DFT results

| compound | symmetry | case | method | remark | relative change in ideal shear strength τ<sub>max</sub> vs. the pure host [%] |
|---|---|---|---|---|---|
| AlN | P6<sub>3</sub>mc, hexagonal | ordered alloy with boron at a site fraction x = 1/8 on the aluminum sublattice, wurtzite structure, neutral Al7BN8 cell of symmetry P3m1, in shear on (10-10) along [-12-10], other stresses relaxed | r2SCAN | not checked against measurements; the functionals may not fail in the same way; earlier instabilities weren't tested | -23.9 |